First-principles data

C5H3I2N in Fmm2, -0.75% uniaxial strain along [100]
functional: HSE06+D3
computed energy gap: 4.14 eV

La3TaS7 in Cmcm
functional: HSE06
computed energy gap: 2.00 eV